Simulation summary

Formula & Symmetry & Functional & Crystal density [g/cc] & Decomposition energy ΔE$_{d}$ (compound minus competing phases) [meV/atom] & Cohesive energy per atom [eV atom⁻¹] \\
\hline
palladium aluminate & C2/m & r²SCAN & 5.38 & 121 & 5.64 \\
Ga2 O5 Ta1 & P2$_{1}$/c & r²SCAN & 6.99 & 44 & 5.89 \\